DFT results

the reaction NH3* + F* → NH2* + HF* on Rh(100) / harmonic transition-state theory on r2SCAN+rVV10//rev-vdW-DF2 (remark: the same calculation in rev-vdW-DF2 missed its lab check on barriers; a lower minimum lies just before the saddle) / log10 of the forward rate constant in s⁻¹ (200 °C, per site at unit coverages): 5.8 / log10 of the forward rate constant in s⁻¹ (300 °C, per site at unit coverages): 6.8 / log10 of the forward rate constant in s⁻¹ (400 °C, per site at unit coverages): 7.5